Computed values

[PBEsol on HSE06 bands+SOC] tetragonal ordered CdS0.5Se0.5 (P-4m2), (110) plane strained biaxially by +4.5% (remark: doubtful): orientation-averaged electron mobility at room temperature = 530.0 cm² V⁻¹ s⁻¹, 300 K electron mobility averaged within the strain plane = 532.3 cm² V⁻¹ s⁻¹, 300 K electron mobility, perpendicular to the plane of strain = 525.4 cm² V⁻¹ s⁻¹, hole mobility μh at room temperature (averaged over directions) = 66.62 cm² V⁻¹ s⁻¹, average μh in the strain plane at room temperature = 49.02 cm² V⁻¹ s⁻¹, hole mobility perpendicular to the strained plane at room temperature = 101.8 cm² V⁻¹ s⁻¹
[PBEsol] monoclinic Cs2NaGaI4 (P2/m) (remark: without LO-TO splitting): top zone-centre optical mode = 120 1/cm
[MS-PBEl] Ir5RhSi4 (C2/m), +3.6% biaxial strain in the (001) plane: electronic density of states near the Fermi level (within about 0.2 eV) = 0.233 states/eV per atom
[MACE-MPA-0 (machine-learned potential)] rhombohedral LiLu2NbO6 (R3): lowest zone-center optical phonon frequency (negative if imaginary) = 103.6 1/cm
[HSE06] rhombohedral Ga5PAsSb3 (R3m), (10-10) plane strained biaxially by +1.6%: atomic volume = 27 Å3/atom
[PBEsol] AgGaSnSe4 (I-4): calculated band-gap energy = 0.7 eV [measured: AgGaSnSe4 (tetragonal): band gap = 1.7 eV]
[r²SCAN+SOC] orthorhombic NbW (Cmm2): electronic density of states near the Fermi level (within about 0.2 eV) = 0.703 states/eV per atom
[HSE03] trigonal Ta5Cr (P-3m1) (remark: without LO-TO splitting): top zone-centre optical mode = 225 1/cm
[HSE06] rhombohedral KScTe2 (R-3m): atomic volume = 33 Å3/atom
[r2SCAN] Y3ScO6 (R-3), +2% uniaxial strain along [11-20]: lowest zone-center optical phonon frequency (negative if imaginary) = 104.9 1/cm, average high-frequency dielectric constant = 3.859, polarization-averaged long-wavelength refractive index = 1.964
[HSE06] trigonal Ga2Al2N3P (P3m1), lattice fixed to that of In2Al2N3P: lowest zone-center optical phonon frequency (negative if imaginary) = 86.56 1/cm
[MACE-MPA-0 (machine-learned potential)] ZrCoPtZn (F-43m): atomic volume = 15 Å3/atom
[MS-PBEl] tetragonal Hf3Si2 (P4/mbm), (001) plane strained biaxially by +0.5%: atomic volume = 18 Å3/atom
[OFR2] orthorhombic Ta3Ge2Si4 (C222): electronic density of states near the Fermi level (within about 0.2 eV) = 0.353 states/eV per atom
[HSE06] Ni2CuAl (I4/mmm): electronic density of states near the Fermi level (within about 0.2 eV) = 0.213 states/eV per atom, avg. Fermi velocity vF = 10.18 10⁵ m/s
[LDA] orthorhombic ZrVN2 (Pmma), lattice fixed to that of ZrTiN2: total magnetic moment per atom = 0.1 μB/atom
[HSE06] tetragonal KNa2VSe4 (I-42m): directional harmonic mean hole mass ⟨1/mh*⟩⁻¹ = 1.033 m₀
[SOGGA11] trigonal HfTi3Si2C6 (P3m1): atomic volume = 13 Å3/atom
[PET-OMat-S (machine-learned potential)] TiMo2Zr6N3 (C2/m): atomic volume = 17 Å3/atom
[PET-OMat-S (machine-learned potential)] hexagonal Rh3Al5 (P-6m2) (remark: without LO-TO splitting): top zone-centre optical mode = 345 1/cm
[r2SCAN] trigonal C7Ge4Si (P3m1) (remark: without LO-TO splitting): top zone-centre optical mode = 1175 1/cm
[HSE06] rhombohedral Ca2Co3Ag (R-3m): formation energy per atom = -0.1 eV atom⁻¹
[LDA] tetragonal Al2BAs3 (I-4m2): lowest zone-center optical phonon frequency (negative if imaginary) = 82.28 1/cm
[TM] TiWSi2 (Pmn21) (remark: doubtful: the average over energy may be far from the value at the Fermi level itself, and can even change the other way): electronic density of states near the Fermi level (within about 0.2 eV) = 0.469 states/eV per atom